With transition-state theory on r²SCAN+rVV10, we obtain for one HF molecule in low-density amorphous form of SiO2 (at one cell's bottleneck, centred 2.9 Å from the nearest atom of the undisturbed glass, closest contact H to O 2.25 Å) (remark: not checked against measurements; the glass is a bond-switching model; a lower path may be missing; uncertain by an order of magnitude or more; a real film may be far more permeable) a cell-specific log10 permeability (mol/(m s Pa), dilute gas, T = 200 °C) of -11.1, a cell-specific log10 permeability (mol/(m s Pa), dilute gas, T = 400 °C) of -11.7 and a cell-specific log10 permeability (mol/(m s Pa), dilute gas, T = 900 °C) of -12.1.